- Mo segregated to the coincidence interface between Ru(0001) and O-terminated alpha-quartz SiO2(0001), area per solute 0.82 nm², supercell with 13:4 surface cells, rotation angle 13.9°, in-plane strains in SiO2 of -0.9% and -0.9%: DFT-r2SCAN (remark: not checked against measurements; an idealized interface, with no sites tried inside the SiO2; the fracture surfaces are metastable; the bare oxygen-rich face may have a lower form) free-surface segregation energy in ruthenium, solute on the Ru fracture surface, referenced to a bulk substitutional site (negative if bound) -0.35 eV
- Cr-doped Σ7 (21-30)[0001] symmetric tilt grain boundary of hcp Ru, solute concentration at the boundary of 1 atom/0.61 nm²: DFT-r2SCAN (remark: not checked against measurements; the host has moments that may be an artifact) free-surface segregation energy, ΔE_seg^FS, relative to substitutional solute in bulk Ru, with the solute where cleavage leaves it (negative = segregation favored) -0.58 eV
- Al at the coincidence interface of Ru(0001) with N-terminated TiN(111), one solute atom per 1.01 nm², matched at 16:13 surface cells, rotated by 13.9°, TiN strained by 0.3% and 0.3%: DFT-r2SCAN (remark: not checked against measurements; an idealized interface, with no sites tried inside the TiN) free-surface segregation energy of a solute from a substitutional site in bulk Ru to the TiN fracture surface (negative if bound) -1.28 eV
- Ta segregated to the coincidence interface between Ru(0001) and Si-terminated 3C-SiC(111), area per solute 0.76 nm², supercell with 4:3 surface cells, rotation angle 30°, in-plane strains in SiC of 1.4% and 1.4%: DFT-r2SCAN (remark: not checked against measurements; an idealized interface, with no sites tried inside the SiC; a lower, rearranged form on a fracture surface isn't counted) free-surface segregation energy in ruthenium, solute on the Ru fracture surface, referenced to a bulk substitutional site (negative if bound) -0.40 eV
- cobalt segregated at the Ru(0001)∥Ta-terminated WC-type TaN(0001) coincidence interface, area per solute 1.01 nm², supercell with 16:13 surface cells, rotation angle 13.9°, in-plane strains in TaN of 2.2% and 2.2%: DFT-r2SCAN (remark: not checked against measurements; an idealized interface, with no sites tried inside the TaN; the host has moments that may be an artifact; the conductor would break within itself first) free-surface segregation energy in ruthenium, solute on the Ru fracture surface, referenced to a bulk substitutional site (negative if bound) -0.41 eV
- Al at the coincidence interface of Ru(0001) with bcc Ta(110), one solute atom per 0.76 nm², matched at 6:5 surface cells, rotated by 19.5°, Ta strained by 0.2% and -1.8%: DFT-r2SCAN (remark: not checked against measurements; an idealized interface, with no sites tried inside the Ta; the conductor would break within itself first) E_seg^FS (solute on the Ta fracture surface vs. substitutional in bulk Ru, negative if bound) 0.54 eV
- S at the coincidence interface of Ru(0001) with β-Si3N4(0001), area per solute 1.58 nm², supercell with 25:3 surface cells, rotation angle 30°, in-plane strains in Si3N4 of 2.6% and 2.6%: DFT-r2SCAN (remark: not checked against measurements; an idealized interface, with no sites tried inside the Si3N4) free-surface segregation energy in ruthenium, solute on the Ru fracture surface, referenced to a bulk substitutional site (negative if bound) -4.76 eV
- Cu at the coincidence interface of Ru(0001) with two sheets of graphene, one solute atom per 0.82 nm², matched at 13:16 surface cells, rotated by 13.9°, graphene strained by -1% and -1%: r2SCAN+rVV10 (remark: not checked against measurements; an idealized interface, with no sites tried inside the graphene) free-surface segregation energy from a substitutional site in bulk Ru (negative if bound) (solute on the graphene fracture surface) 2.49 eV